optB88-vdW//rev-vdW-DF2 gives Si$_2$H$_6$* → 2 SiH$_3$* on Br-precovered Mo(110) (3.6 Br/nm²) (periodic surface cell of 1.12 square nanometres) (remark: the same calculation in rev-vdW-DF2 missed its lab check on clean surfaces' barriers; an adsorbed state may be short-lived; only an estimate, as no saddle converged; further bonds break past the saddle; the top lies below the separated reactants or products) a reverse reaction barrier with respect to separately adsorbed products of 1.90 eV.